Calculated properties

With r2SCAN+U, we obtain for Ti8O11 in #12 a computed smallest direct gap of 0.78 eV.
With HSE06, we obtain for Sb2OS2 in #2 a computed smallest direct gap of 0.89 eV.
With HSE06, we obtain for ordered Ga0.5Al0.5BO3 in #13 a computed smallest direct gap of 7.05 eV, a volumetric mass density of 4.32 g/cm3 and a decomposition energy ΔEd (compound minus competing phases) of 16 meV atom⁻¹.
Calculations on GaSi6P in #82 with HSE06 yield a computed smallest direct gap of 0.97 eV.
Calculations on Zn3Rb2Te4 in #72 with r2SCAN+rVV10 yield a computed smallest direct gap of 2.08 eV.
Calculations on AgBiS2 in Pnma with HSE06 yield a computed smallest direct gap of 2.02 eV.
Calculations on K2Cs2OI2 in #139 with HSE06 yield a computed smallest direct gap of 2.73 eV.
With HSE06, we obtain for Tl2Cd3Te4 in P-4m2 a computed smallest direct gap of 1.50 eV.